First-principles data

wurtzite AlN (P63mc), As on Al's site, net spin 0 μB at charge 0 and 1 μB at charge -1
functional: HSE06
remark: one charge is never the lowest (negative U); such energies were too low in their lab check
vertical optical transition energy for electron ionization at q = -1: 2.54 eV
E_em^vert (h⁺ capture, initial q = -1): 3.06 eV

amorphous In-Ga-Zn oxide (In:Ga:Zn = 3:2:1), In atom (bonded to 5 O; 2.93 Å from the defect) at interstitial H (charge -1; as a hydroxyl; nearest metals Ga at 2.5 Å, In at 2.7 Å, In at 2.9 Å, In at 2.9 Å and In at 3.0 Å)
functional: HSE06 on r2SCAN geometries
remark: such values missed their lab check, which had only other elements; a learned potential made the glass; it may ionize in a larger cell; metals trap two of the electrons, and in HSE06 such forms are almost never as stable as charge +1; includes a lasting rearrangement of the glass
nuclear quadrupole interaction constant C_Q(¹¹⁵In): -68 MHz

amorphous Ga-Zn oxide (Ga:Zn = 1:1), O atom (neighbours Ga at 1.83 Å (which has 4 O), Ga at 1.93 Å (4 O), Ga at 1.97 Å (4 O); 2.11 Å from the defect) at an O vacancy (charge +2; the missing O was bonded to 2 Ga and 1 Zn; nearest metals Ga at 1.8 Å, Zn at 2.5 Å, Ga at 2.6 Å, Ga at 2.7 Å and Ga at 3.4 Å)
functional: r2SCAN
remark: not checked against measurements; a learned potential made the glass; includes a lasting rearrangement of the glass; without the cell's charged background, about 0.2 eV higher per unit of positive charge; with the core hole its sign may differ
O 1s binding energy shift in the initial-state approximation, relative to the O mean in the pristine film: 1.13 eV
initial-state O 1s core-level shift (CLS) from the same atom's binding energy in the pristine structure: 0.82 eV

a-HfO₂ on a-InGaZn₄O₇, Hf atom (bonded to 6 O at 2.02 to 2.35 Å and 1 F at 2.17 Å; bonded to the added F; 2.9 Å into the amorphous HfO2 from the interface) at an O vacancy with added F (charge +1; 1.8 Å into the amorphous HfO2 from the interface) in a stack
functional: HSE06 ΔSCF
remark: atoms' shifts narrowly missed their lab check; one small model of the interface; the frozen core made Hf's shifts 21% too large in test molecules
ΔE_B(Hf 4f) relative to the same atom in the defect-free system: 0.47 eV

Si diffusion along the Σ3 (112)[1-10] symmetric tilt grain boundary in bcc W
functional: PBEsol
remark: the same calculation in r2SCAN missed its lab check
activation energy for migration of the Si–vacancy pair on W sites along [1-10]: 1.99 eV
activation energy for migration of the Si–vacancy pair on W sites along [11-1]: 1.91 eV

ferroelectric t-PbTiO₃(001) (P4mm) between (001)-oriented iron plates with no voltage across them, t_FE = 17 cation layers, PbO-terminated, BCC Fe strained to the ferroelectric's lattice, sharp interfaces, single domain
functional: r2SCAN+rVV10
remark: not checked against measurements; carriers spilled into the film in r2SCAN+rVV10, so barriers and fields reflect a pinned band edge, not the interface
zero-field P_⊥ of the film-center structure: 82.7 μC/cm2
displacement field D in the middle of the film: 81.5 μC/cm2

quartz (silica) (No. 154), Na-C pair (Naᵢ–C_Si), charge 0, spin 1/2, about C1 symmetry, nucleus: Si with 4 O at 1.61 to 1.62 Å, 2.9 Å from the atom with the most spin
functional: PBEsol on HSE06 geometries
remark: the isotropic part lacks core polarization
isotropic HFCC of ²⁹Si: -60.1 MHz
²⁹Si anisotropic hyperfine parameter b (with A∥ = a + 2b): -3.98 MHz

diamond cubic silicon (No. 227), As-As pair (As_Si–As_Si), spin-polarized, total moment 1 μB at charge state +1 and 0 μB at charge state 0
functional: DD-r2SCAN
remark: it has rearranged away from the named sites; the pair isn't bound at some charges
ε(+1/0) − E_v: 0.87 eV
E_c − ε(+1/0): 0.28 eV

interstitial Cl in amorphous In-Ga-Zn oxide (In:Ga:Zn = 1:3:6), mean over sites
functional: r2SCAN + transition-state theory
remark: a learned potential made the glass; not checked against measurements; a lower hop is often missed; one hop doesn't show how mobile it is
decimal logarithm of the per-second rate for Cl hopping to another site over the lowest barrier, charge -1, at 100 °C: -5.4
decimal logarithm of the per-second rate for Cl hopping to another site over the lowest barrier, charge -1, at 250 °C: -0.1
decimal logarithm of the per-second rate for Cl hopping to another site over the lowest barrier, charge -1, at 400 °C: 2.8

(010) surface of fluorinated β-Ga₂O₃, 11.6 F atoms/nm², reaction Ga(NH2)2* + F* → Ga vacancy + GaF(NH2)2(g) at a top Ga atom (originally bonded to 3 F and 2 O), 1.37 nm² supercell
functional: RPBE//r2SCAN+rVV10
remark: not checked against measurements; the surface is metastable, as it has a lower form
desorption energy of the volatile etch product: 3.38 eV

gas-phase protolytic ligand exchange between YCl₃ and (CH₃)₂NNH₂ forming Y(CH₃N(CH₃)NH)Cl₂ and HCl
functional: collision-limit rate theory on ωB97M-V//ωB97X-D3(BJ)
remark: this method missed its lab check on rates; no saddle was found, and the real rate may be far lower; the pair may be trapped as a complex
common logarithm of an upper bound on the second-order rate coefficient in cm³ molecule⁻¹ s⁻¹ at 100 °C in the infinite-pressure limit: -16.1
common logarithm of an upper bound on the second-order rate coefficient in cm³ molecule⁻¹ s⁻¹ at 200 °C in the infinite-pressure limit: -14.9
common logarithm of an upper bound on the second-order rate coefficient in cm³ molecule⁻¹ s⁻¹ at 300 °C in the infinite-pressure limit: -14.1
common logarithm of an upper bound on the second-order rate coefficient in cm³ molecule⁻¹ s⁻¹ at 400 °C in the infinite-pressure limit: -13.6

amorphous In-Ga oxide (In:Ga = 1:2), Ga atom (bonded to 5 O; 3.28 Å from the defect) at an O vacancy holding one H (charge -1; as H on metal; the missing O was bonded to 3 Ga; nearest metals Ga at 1.9 Å, Ga at 2.1 Å, Ga at 2.4 Å, Ga at 2.7 Å and Ga at 3.4 Å)
functional: r2SCAN
remark: not checked against measurements; a learned potential made the glass; it may ionize in a larger cell; metals trap two of the electrons, and in HSE06 such forms are almost never as stable as charge +1; without the cell's charged background, about 0.2 eV higher per unit of positive charge; with the core hole its sign may differ
Ga 1s binding energy shift in the initial-state approximation, relative to the Ga mean in the pristine film: 0.11 eV
initial-state Ga 1s core-level shift (CLS) from the same atom's binding energy in the pristine structure: 0.00 eV

O vacancy near the interface of SiO₂ on Si₀.₂₅Ge₀.₇₅(001) at its own lattice constant, 0.1 Å into the Si0.25Ge0.75 from interface 1, total charge 0, reaction: Si-Si + HF → Si-F + H-Si
functional: RPBE
remark: one path at one site in one model; an end point may not be fully relaxed; the path dips below its start; not checked against measurements
forward barrier height: 1.66 eV

the gas-phase dissociative ionization e⁻ + Ni(OH)(iPr-amd) → Ni(iPr-amd)⁺ + OH + 2 e⁻, iPr-amd: N,N'-diisopropylacetamidinato
functional: ωB97M-V//ωB97X-D3(BJ)
remark: not checked against measurements
thermochemical threshold at 0 K: 10.16 eV

Nb at the Σ5 (210)[001] symmetric tilt grain boundary in fcc Rh, one solute atom per 0.81 nm²
functional: r2SCAN
remark: not checked against measurements; the host has moments that may be an artifact
segregation energy to the free surface, referenced to a substitutional solute in bulk Rh, most favourable site on either fracture surface (negative favours segregation): -0.30 eV

amorphous Al2O3 on amorphous In3GaZn2O8, Zn atom (bonded to 3 O at 1.92 to 2.06 Å, 1 Zn at 2.44 Å and 1 In at 2.95 Å; 1.5 Å from the defect's centre; 5.4 Å into the amorphous In3GaZn2O8 from the interface) at an O vacancy (charge 0; 5.2 Å into the amorphous In3GaZn2O8 from the interface) in a stack
functional: PBEsol ΔSCF on HSE06 geometries
remark: atoms' shifts narrowly missed their lab check; one small model of the interface
Zn 2p CLS vs. mean BE inside defect-free a-In₃GaZn₂O₈: 0.23 eV
zinc 2p chemical shift excluding final-state screening, referred to the average photoemission line inside the amorphous In₃GaZn₂O₈ film without the defect: 0.90 eV
final-state contribution to the Zn 2p core-level shift relative to the mean line inside defect-free amorphous In₃GaZn₂O₈: -0.67 eV

adsorbate-free Ge(100) reconstructed p(2×2) with buckled dimers, reaction BCl3 → BCl2* + Cl* (dissociative adsorption), 1.28 nm² supercell
functional: r2SCAN+rVV10
change in activation energy on including ZPE, with the adsorbed state as the initial state: -0.01 eV
zero-point correction to E_TS, with the separated reactants as the zero of energy: 0.00 eV
ZPE(adsorbed state before reaction) − ZPE(separated reactants): 0.00 eV
ΔZPE of reaction (separated reactants → product): 0.02 eV

amorphous InGaO_x (In/Ga = 1/1), O atom (bonded to 3 In and 1 Ga; 3.57 Å from the defect) at an O vacancy (charge 0; the missing O was bonded to 3 In and 1 Ga; nearest metals Ga at 1.6 Å, In at 2.1 Å, In at 2.6 Å, In at 2.6 Å and Ga at 3.6 Å)
functional: r2SCAN
remark: such values missed their lab check; a learned potential made the glass
¹⁷O quadrupolar coupling constant C_Q: -2.23 MHz
electric field gradient asymmetry parameter: 0.70

Y₂O₃ (bixbyite), (111) surface, no adsorbates, ligand transfer O* + PCl3 → O-PCl2* + Cl*, which hands Cl to a top Y atom (originally bonded to 5 O), 1.94 nm² supercell
functional: transition-state theory on r2SCAN+rVV10
remark: not checked against measurements; a barrierless path may exist; a lower path may exist; the ligand ends on another atom
log10(k/s⁻¹) from the adsorbed state at 150 °C: 10.9
log10(k/s⁻¹) from the adsorbed state at 250 °C: 11.2
log10(k/s⁻¹) from the adsorbed state at 350 °C: 11.5

a-In–Ga–Zn–O with cation ratio In:Ga:Zn = 3:1:1, O atom (bonded to 2 In and 2 Ga; to 2 In and 1 Ga without the defect; 2.86 Å from the defect) at interstitial H (charge -1; as H on metal; nearest metals Zn at 1.6 Å, In at 1.9 Å, In at 3.0 Å, In at 3.4 Å and In at 3.5 Å)
functional: r2SCAN
remark: not checked against measurements; a learned potential made the glass; usually not the lowest form at this charge; without the cell's charged background, about 0.2 eV higher per unit of positive charge; with the core hole its sign may differ
O 1s binding energy shift in the initial-state approximation, relative to the O mean in the pristine film: -0.12 eV
initial-state O 1s core-level shift (CLS) from the same atom's binding energy in the pristine structure: 0.23 eV

zincblende SiGe, substitutional Zn on the Si site (Zn_Si), an ordered alloy, charge -1, spin 1/2, about Cs symmetry, nucleus: Ge with 3 Si at 2.38 to 2.41 Å and 1 Zn at 2.39 Å, 3.93 Å from the atom with the most spin, mean of 2 alike
functional: HSE06
remark: probably depends on the cell's size
Voronoi spin population of the atom: 0.030 electrons
integrated s spin density inside the atomic PAW sphere: 0.002 electrons
net p-electron spin within the atom's projector augmented-wave sphere: 0.017 electrons
atomic d spin population ρ_d (PAW sphere): 0.002 electrons

single Zn dopant replacing a host atom 4.4 Å under the Ru(10-11) surface
functional: rev-vdW-DF2
vertical position of Zn above the clean surface's outermost atoms: -4.36 Å
displacement Δr of Zn from its nominal lattice site: 0.01 Å
Zn–Ru nearest-neighbour distance: 2.67 Å
Bader charge on Zn: 0.29 e
maximum host-atom displacement: 0.06 Å

h-boron nitride (No. 194), C-C pair (C_N–C_B), at the measured lattice, charge 0, atom: C with 1 C at 1.37 Å and 2 N at 1.41 Å, part of the defect
functional: PBEsol ΔSCF on r2SCAN geometries
remark: such values missed their lab check
C 1s XPS chemical shift vs. C on the N site (q = -1): 6.77 eV

(hexafluoroacetylacetonato)(1,5-cyclooctadiene) Cu H-loss step Cu(hfac)(cod)* → Cu(cyclo[CCH₂CH₂CHCHCH₂CH₂CH])(hfac)* + H* on Al-terminated θ-CuAl₂(001) precovered with 1.6 CH₃CH(CH₂)CH₃ per nm², 1.83 nm² cell, cod: 1,5-cyclooctadiene, hfac: hexafluoroacetylacetonate
functional: harmonic transition-state theory on rev-vdW-DF2
remark: this method missed its lab check on clean surfaces' barriers; the layer has a lower arrangement that the search missed; the barrier may be too high, as the path starts above the reactants' lowest state; the barrier may be too low, as DFT didn't follow the whole path; may be too fast, as any rise to the separated fragments isn't counted
log10 of the probability of reaction per impinging gas molecule at 300 °C, provided the layer does not block it: 0.0